1. In2Al5As7 (Cm), neutral In-on-As antisite (site 7 of 7), 42-atom cell, from the pure elements: LDA (remark: doubtful: it includes the strain energy of another functional's geometry) defect formation energy 3.03 eV
2. NiSb2Y6 (P-62m), neutral V_Y (11-fold site), 27 atoms per supercell, pure elements as reference: r²SCAN (remark: doubtful) defect formation energy 1.99 eV
3. CdMg3O8Sn2 (Imm2), neutral V_O (next to 1 Cd, 1 Mg and 2 Sn), 28 atoms per supercell, pure elements as reference: HSE06 defect formation energy 4.06 eV
4. Ga5Rh2 (P-1), neutral V_Rh, supercell size: 28 atoms, chemical potential limit: Ga-rich: HSE06 (remark: doubtful: it includes the strain energy of another functional's geometry) defect formation energy 0.54 eV
5. GeO8SiSn2 (C2), neutral Ge_Sn, 24 atoms per supercell, pure elements as reference: PBEsol defect formation energy -0.89 eV
6. CaCu2Ge (P63/mmc), neutral Cu interstitial, 32-atom cell, from the pure elements: LDA (remark: doubtful: it includes the strain energy of another functional's geometry) defect formation energy 0.25 eV
7. GaAl5P6 (P-4m2), neutral P vacancy (site 2 of 3), 48-atom cell, from the pure elements: PBEsol defect formation energy 4.05 eV
8. GeIKO6 (P312), neutral O_i, 27 atoms per supercell, pure elements as reference: vdW-DF-cx (remark: doubtful: it includes the strain energy of another functional's geometry) defect formation energy 1.78 eV
9. Ca2RhZn3 (R-3m), neutral V_Ca, 24 atoms per supercell, pure elements as reference: PBEsol defect formation energy 1.27 eV
10. BiHf2Pt9 (P4/mmm), neutral Hf_Pt (site 3 of 4), 24 atoms per supercell, pure elements as reference: PBEsol defect formation energy 0.64 eV
11. CdZn3S4 (Cm), neutral S vacancy (site 3 of 4), 32-atom cell, from the pure elements: r2SCAN+D3(BJ)-ATM defect formation energy 4.44 eV
12. PbRb2S4Th (P2/m), neutral V_Th, 32 atoms per supercell, pure elements as reference: HSE06 (remark: doubtful: it includes the strain energy of another functional's geometry) defect formation energy 10.20 eV
13. Ca4Sn3GeN8 (R-3m), neutral Ca vacancy (site 2 of 2), 32-atom cell, from the pure elements: r²SCAN defect formation energy 6.31 eV
14. Al2Se5 (C2/m), neutral V_Se (3-fold site), supercell size: 42 atoms, chemical potential limit: Se-rich: optB88-vdW (remark: doubtful: it includes the strain energy of another functional's geometry) defect formation energy 3.19 eV
15. TaSiTe (P4/nmm), neutral Si-on-Ta antisite, 24-atom cell, from the pure elements: LDA (remark: doubtful: it includes the strain energy of another functional's geometry) defect formation energy 2.69 eV
16. C2Ge6Si7Sn (Imm2), neutral Sn_Si (next to 2 C and 2 Ge), 32 atoms per supercell, pure elements as reference: BEEF-vdW (remark: doubtful: it includes the strain energy of another functional's geometry) defect formation energy -0.54 eV
17. BaCuPt (P-6m2), neutral B_i, 24 atoms per supercell, pure elements as reference: optB88-vdW (remark: doubtful: it includes the strain energy of another functional's geometry) defect formation energy 1.57 eV
18. GeSi5Sn6 (P3m1), neutral V_Sn (site 3 of 6), 36 atoms per supercell, pure elements as reference: rMS-RPBEl (remark: doubtful: it includes the strain energy of another functional's geometry) defect formation energy 0.33 eV
19. F3Na3O3W (R3), neutral W_Na (site 3 of 3), 30 atoms per supercell, pure elements as reference: LDA (remark: doubtful: it includes the strain energy of another functional's geometry) defect formation energy 5.72 eV
20. SSeW (Pnnm), neutral V_W, 24 atoms per supercell, pure elements as reference: PET-OMat-S+D3(BJ) (machine-learned potential) defect formation energy 5.24 eV
21. Ca4LaSe5 (I4/mmm), neutral V_Ca (site 2 of 2), 30 atoms per supercell, pure elements as reference: LDA (remark: doubtful: it includes the strain energy of another functional's geometry) defect formation energy 3.12 eV
22. Ba2HfO6Y (Fm-3m), neutral V_Ba, 40 atoms per supercell, pure elements as reference: SevenNet-0 (machine-learned potential) defect formation energy 7.90 eV
23. Mn3Nb6O11 (P-3m1), neutral V_O (next to 4 Nb), 40 atoms per supercell, pure elements as reference: r²SCAN (remark: not the ground state) defect formation energy 6.66 eV
24. TeTi5 (Cmmm), neutral V_Ti (site 3 of 3), supercell size: 36 atoms, chemical potential limit: Ti-rich: r2SCAN+rVV10 defect formation energy 1.96 eV
25. Al5As7In3P (Pm), neutral V_As (site 2 of 7), 32 atoms per supercell, pure elements as reference: SCAN (remark: doubtful: it includes the strain energy of another functional's geometry) defect formation energy 3.53 eV
26. Ag2AuCa4 (R-3m), neutral V_Ca (5-fold site), 28 atoms per supercell, pure elements as reference: PET-OMat-S (machine-learned potential) defect formation energy 1.25 eV
27. CCrMn2 (Cmcm), neutral V_C, 24 atoms per supercell, pure elements as reference: PBEsol defect formation energy 1.01 eV
28. Mo2TaW (P4/mmm), neutral V_Mo, 32 atoms per supercell, pure elements as reference: r²SCAN defect formation energy 3.98 eV
29. Al2N6NbW3 (P1), neutral V_N (site 4 of 4), 36 atoms per supercell, pure elements as reference: PET-OMat-S (machine-learned potential) defect formation energy 2.20 eV
30. Ni5PtSe8 (I-4m2), neutral Se_i, 28 atoms per supercell, pure elements as reference: r²SCAN defect formation energy 2.93 eV
31. Mo2V2S7Te (P3m1), neutral Mo vacancy (6-fold site), 36-atom cell, from the pure elements: r2SCAN+D3(BJ) defect formation energy 6.52 eV
32. CuPd5Se8 (I-4m2), neutral V_Se (next to 4 Pd), 28 atoms per supercell, pure elements as reference: HSE06 (remark: doubtful: it includes the strain energy of another functional's geometry) defect formation energy 1.13 eV